Calculated properties

Compound, Case, Method, Remark, "Integrated IR absorption intensity per cell, polarised along the surface normal [km/mol]"
otherwise H-covered Si(001)-2×1, "band of the antisymmetric Si-H stretch of SiH3 bonded to Si (one mode per cell) at the reacting site after the step Si2H6(g) → SiH3* + SiH3* (at neighbouring atoms of two dimers in one row (bare Si and bare Ge)), 2.4 nm² cell", rev-vdW-DF2, not checked against measurements; the product may have lower forms, 15